Calculations on LaPd (Pnma, No. 62) with r2SCAN yield a resistivity times mean free path along worst axis of 27.5 ×10⁻¹⁶ Ω m².
With r2SCAN, we obtain for Ba2IrAu3Sn4 (P-4m2, No. 115) a width of hyperbolic range of 0.00 eV and a mean interband ε2 from 800 to 2500 nm of 30.
With r2SCAN, we obtain for Pt6ZnBi (P4/mmm) a states at the Fermi level of 0.51 per eV per atom.
Calculations on Rb2PbF6 (P-3m1) with r2SCAN yield a bulk modulus of 28 GPa.
With r2SCAN, we obtain for Ba2Ag6In (P-3m1, No. 164) a plasma frequency of 3.97 eV, a rms Fermi velocity of 5.97 ×10⁵ m/s, a resistivity times mean free path of 20.6 ×10⁻¹⁶ Ω m², a lowest plasma frequency of 3.91 eV, a highest plasma frequency of 4.00 eV and a resistivity times mean free path along best axis of 19.2 ×10⁻¹⁶ Ω m².
Calculations on BaZn2Ga (R-3m, No. 166) with r2SCAN yield a mean Bader charge (Ba) of 1.15 e, a mean Bader charge (Zn) of -0.33 e and a mean Bader charge (Ga) of -0.49 e.
Calculations on C12H15NOS (P-1, No. 2) with r2SCAN+rVV10 yield a field gradient Vzz (O) of -15.4 ×10²¹ V/m², a field gradient's asymmetry (O) of 0.15, a quadrupole coupling size (O) of 9.54 MHz, a highest NQR line (O) of 2.85 MHz, a field gradient Vzz (N) of -6.36 ×10²¹ V/m² and a field gradient's asymmetry (N) of 0.61.
Calculations on Y3Zn3Al2 (Cmcm, No. 63) with r2SCAN yield an elastic constant (C44) of 43.9 GPa, an elastic constant (C55) of 63.1 GPa and an elastic constant (C66) of 57.3 GPa.
With r2SCAN, we obtain for Y5Mg4Zn (P4/mmm) a states at the Fermi level of 0.85 per eV per atom.
Calculations on FeCu2Al3 (Cmmm, No. 65) with r2SCAN yield a states at the Fermi level of 0.25 per eV per atom.
Calculations on LaYCu2GeSi (P3m1, No. 156) with r2SCAN yield an interband ε2 (0.5 eV) of 14, an interband ε2 (0.75 eV) of 18, an interband ε2 (1 eV) of 36, an interband ε2 (1.25 eV) of 29, an interband ε2 (1.5 eV) of 27 and an interband ε2 (2 eV) of 13.
Calculations on InAlWO6 (P-31c, No. 163) with r2SCAN yield a hole mass (in the ab plane) of 4.5 m_e and a hole mass (along c) of 1.3 m_e.